Computed values

[r2SCAN with HSE06 band edges + a polaron self-interaction correction] alpha-quartz GeO2 in P3121, Be atom occupying a Ge lattice site (remark: the host's gap may be too narrow; the carriers probably lie mostly on the host's atoms): trap level E_t − E_v (-/2-) = 3.68 eV, trap depth E_c − E_t (-/2-) = 1.81 eV
[HSE06] ceria (CeO2) in Fm-3m, Pd interstitial (remark: a lower state may be missing; less sure for a partly filled d or f shell; r2SCAN misplaces the host's 4f levels; the host's gap may be too narrow; this method missed its lab check): trap level E_t − E_v (4+/2+) = 1.30 eV, trap depth E_c − E_t (4+/2+) = 2.33 eV, trap level E_t − E_v (2+/+) = 2.39 eV, trap depth E_c − E_t (2+/+) = 1.24 eV, trap level E_t − E_v (+/0) = 2.86 eV, trap depth E_c − E_t (+/0) = 0.77 eV
[r2SCAN] diamond cubic Si, Co interstitial adjacent to C at a substitutional site, ground-state configuration in each charge state (remark: the pair may not be bound; one charge would lose its carrier to a band): trap level E_t − E_v (+/0) = -0.02 eV, dε(+1/0)/dP, referenced to the VBM = -23 meV/GPa, rate of change with pressure of E_C − E_T for the (+1/0) level = 5 meV/GPa
[HSE06] beta-Si3N4 in P63/m, N vacancy adjacent to a C atom occupying a Si lattice site, N sublattice position coordinated by 3 Si atoms, mean separation 1.73 Å, total spin magnetization 0 μB (charge state +3), 1 μB (charge state +2) (remark: one charge is never the lowest (negative U)): trap level E_t − E_v (3+/2+) = 1.24 eV, trap depth E_c − E_t (3+/2+) = 4.53 eV